Crystal; Symmetry; Method; Calculated energy gap for the semiconducting spin direction [eV]
Rb6ThF12; R-3; DFT-r2SCAN; 6.95